DFT results

Calculations on ordered In0.25Ga0.75Se0.5S0.5 (P3m1) (-2.25% biaxial strain in the (0001) plane, other dimensions held) with PBE0 yield a calculated smallest valence-to-conduction band gap at the same k-point of 2.963 eV. Calculations on HgMn4V3O12 (R-3) with PBE+U yield a maximum site-projected spin moment of 4.530 μ_B. With MACE-MPA-0 (machine-learned potential), we obtain for high quartz (SiO2) (remark: doubtful: the cell is unstable against strain in DFT) a VRH shear modulus G of 35.84 GPa and an isotropic Young's modulus in the Voigt–Reuss–Hill (VRH) scheme of 99.04 GPa. In experiments on SiO2 (P6222), the shear modulus is 41.5 GPa (high quartz, high-temperature phase) and the Young's modulus is 99.1 GPa (high quartz, high-temperature phase). With PBE+D3(BJ), we obtain for WSTe (P-3m1) (-2.25% biaxial strain in the (0001) plane) (remark: without LO-TO splitting) a highest Γ-point phonon frequency of 411 cm-1.